| Formula | Case | Method | Remark | Result |
|---|---|---|---|---|
| Li(110)/In6S7(001) | - | r2SCAN+rVV10 | this method failed a lab check: work of separation | work of separation 1.82 J m⁻² |
| MoSi2(110) on a Pd3P2S8(0001) substrate | - | r2SCAN+rVV10 with HSE06 band edges | this method failed a lab check: a barrier's change between two metals on one substrate | n-type Schottky barrier 0.45 eV; p-type Schottky barrier 2.07 eV |
| ZrAg on Ga2AsP(001) | - | r²SCAN | - | interface energy per unit area -1.28 J m⁻² |
| Mo3Ni/a-HfSiO4 | - | r²SCAN | a learned potential made the glass | separated-electrode WF 4.151 eV; work per unit area to separate the interface without relaxation 1.368 J m⁻² |
| TiC(111)/4H-SiC(000-1) interface with interstitial hydrogen | 3.05×10¹⁴ per cm² | r²SCAN | a lone dopant may differ; an idealized interface; this method failed its lab check on Si and Ge | ΔΦ_Bn (doped − undoped) 0.07 eV |
| TbHg(100) on a SnO(001) substrate | - | r2SCAN+rVV10 with HSE06 band edges | this method failed a lab check: a barrier's change between two metals on one substrate; 4f levels left out | n-type Schottky barrier -0.12 eV; p-type Schottky barrier 0.37 eV |
| interface between LaPd3 and β-Ga2O3(100) | - | r²SCAN | - | interface energy per unit area -1.00 J m⁻² |
| β-Ga2O3/β-(Al0.375Ga0.625)2O3 interface, (010) orientation, at the in-plane lattice constant of β-(Al0.375Ga0.625)2O3 | - | a dielectric-dependent hybrid with spin–orbit coupling | this method failed a lab check: barrier for holes | valence band step from β-(Al0.375Ga0.625)2O3 to β-Ga2O3 -0.032 eV |
| CoSi2(110)/Si(110) interface with Pt substituted for Co | 1.59×10¹⁴ per cm² | HSE | an idealized interface; the same calculation in r2SCAN failed its lab check | Schottky barrier height for electrons, φ_Bn 0.44 eV; barrier height for hole injection from the contact 0.71 eV |
| interface between Au3In and GaN(10-10) | - | r²SCAN | - | interface energy per unit area 1.10 J m⁻² |
| SrTl(100)/Cr3Si(100) | - | r2SCAN+rVV10 | - | work of separation 2.26 J m⁻²; shortest nearest-neighbour distance across the interface 2.64 Å; work function of SrTl minus that of Cr3Si -0.10 eV |
| P42/mnm MoO2(100) on Cmcm Sr2Ta2O7(010) | - | r2SCAN+rVV10 | - | shortest nearest-neighbour distance across the interface 2.72 Å; interface dipole potential step ΔV -0.29 eV |
| interface between ScB12 and GaN(10-10) | - | r2SCAN with HSE06 band edges | this method failed its lab check | n-type Schottky barrier 0.62 eV; p-type Schottky barrier 2.53 eV |
| In0.0625Al0.0625Ga0.875P/GaP interface, (001) orientation, at the in-plane lattice constant of GaP | - | HSE06 with spin–orbit coupling | - | conduction band step from In0.0625Al0.0625Ga0.875P to GaP 0.048 eV; valence band step from GaP to In0.0625Al0.0625Ga0.875P 0.003 eV; computed bandgap of In0.0625Al0.0625Ga0.875P 2.167 eV; computed bandgap of GaP 2.218 eV |
| ZnGeO3(0001)/Bi2Te3(0001) | - | r2SCAN+rVV10 | - | work of separation 0.40 J m⁻²; shortest nearest-neighbour distance across the interface 2.93 Å; interface dipole potential step ΔV 0.57 eV |
| 1L phosphorene supported on Sn(101) | - | r2SCAN+rVV10 | - | energy per unit area to separate the interface into unrelaxed slabs 0.444 J m⁻²; interlayer distance 3.10 Å; work function Φ of the contact 4.178 eV; VL shift on addition of the two-dimensional layer 0.281 eV |